First-principles data

1. diamond cubic silicon (Fd-3m, #227), S–Pt complex (SSi–PtSi), charge +1, spin 1/2, about C1 symmetry, nucleus: Si with 4 Si at 2.35 to 2.36 Å, 5.94 Å from the atom with the most spin: r²SCAN on HSE06 geometries (remark: the isotropic part lacks core polarization) isotropic ²⁹Si hyperfine coupling a -31.0 MHz, axial ²⁹Si hyperfine coupling b (A∥ = a + 2b) -4.50 MHz
2. 3C-silicon carbide (F-43m, #216), C–C complex (CSi–CSi), 3C polytype, charge +1, spin 1/2, about Cs symmetry, nucleus: Si with 4 C at 1.87 to 1.90 Å, 1.9 Å from the atom with the most spin, mean of 2 alike: r²SCAN on HSE06 geometries (remark: the isotropic part lacks core polarization) isotropic ²⁹Si hyperfine coupling a 32.2 MHz, axial ²⁹Si hyperfine coupling b (A∥ = a + 2b) 0.84 MHz